First-principles data

[r²SCAN] C40 TaSi2 in P6222: ρ = 9.11 g/cc, energy relative to competing phases = -104 meV/atom, cohesive energy = 6.22 eV/atom, N(EF) = 0.31 per eV per atom; vs lab value: density = 9.1 g/cm³ (ceramic, 298 K)
[isotropic Eliashberg theory in PBEsol] AcTc2Ru2Ge2 in Cmmm: superconducting critical temperature Tc from the isotropic Eliashberg equations = 0.0 K
[r²SCAN] CaSn2(BO3)2 in P-3: magnetic moment = 0.00 Bohr magnetons per atom
[DD-r2SCANH with spin-orbit coupling] Rb2(NO2)Br in Cm: DD-r2SCANH minimum direct gap minus fundamental gap = 0.09 eV
[r²SCAN] RbNaP3 in Fmmm: ρ = 2.46 g/cc, energy relative to competing phases = 45 meV/atom, cohesive energy = 2.88 eV/atom
[r²SCAN] Mg2IrH2 in I4/mmm: 300 K resistivity of 8-nm-wide square nanowires calculated with the r²SCAN functional = 40.2 μΩ-cm
[HSE06] AsPO4 in P21: calculated band gap = 5.69 eV
[r2SCAN+rVV10] La2Os2I in P63/mmc: magnetic moment = 0.00 Bohr magnetons per atom